Calculated properties

An N atom (bonded to N and C, and to Zr of the surface) of intact adsorbed benzotriazole on bare monoclinic ZrO2(-111) (coverage 0.75 per nm²) was studied in PBEsol ΔSCF on r²SCAN+rVV10 geometries (remark: not checked against measurements; less sure, as electrons probably drifted into a level that the hole pulls down), where its core-level N 1s binding-energy shift (relative to N bonded to N and C in gaseous benzotriazole) equals 0.61 eV.
Within HSE06 ΔSCF on r²SCAN geometries, a pair made of a scandium dopant on a gallium site and a fluorine dopant on a nitrogen site (Sc$_{Ga}$–F$_{N}$) in gallium nitride (charge +2, atom: N with 3 Ga at 1.94 to 1.96 Å and 1 Sc at 2.05 Å, 2.0 Å from the defect) (remark: such values missed their lab check) is found to have a change in nitrogen 1s binding energy from its perfect-crystal value of 0.45 eV.
Within PBEsol ΔSCF on HSE06 geometries, an N atom (bonded to 3 Ga at 1.85 to 1.86 Å; 0.0 Å from the defect's centre; 1.1 Å into the GaN from the interface at the N face (000-1) of GaN) at an N dangling bond (backed by three Ga) (charge -1; 1.1 Å into the GaN from the interface at the N face (000-1) of GaN) in a stack of Al$_{2}$SiO$_{5}$-covered GaN(0001) (remark: atoms' shifts narrowly missed their lab check; one small model of the interface) is found to have a N 1s BE shift (reference: mean line position inside defect-free GaN) of -1.59 eV, a N 1s initial-state shift with respect to the average binding energy in the interior of the GaN without the defect of -1.69 eV and a screening contribution to the N 1s core-level shift, referenced to the average inside the GaN without the defect of 0.10 eV.
Within RPBE ΔSCF on r²SCAN+rVV10 geometries, an N atom (bonded to 2 C and Si, and to Ta of the surface; one of 2 alike) of intact adsorbed SiMe2(NMe2)2 on clean Ta(110) (coverage 0.81 per nm²) (remark: not checked against measurements; at best metastable, as a reacted form is lower) is found to have a vacuum-referenced N 1s binding-energy shift (work function of the adsorbate-free surface added) vs. gas-phase SiMe2(NMe2)2 (N bonded to 2 C and Si) of 1.03 eV.